Computed values

DFT (LDA) run on intermetallic TiIrAgGa in F-43m, lattice fixed to that of TiIrCuGa finished: mean density of states in a window of roughly ±0.2 eV centred on E_F = 0.797 states/eV per atom, average band velocity magnitude at E_F = 2.951 10⁵ m/s
DFT-PBEsol run on intermetallic Cr2FeAl in Pmmm, (001)-plane biaxial strain: +1.2% (remark: doubtful; without LO-TO splitting) finished: highest Γ-point phonon frequency = 438 cm⁻¹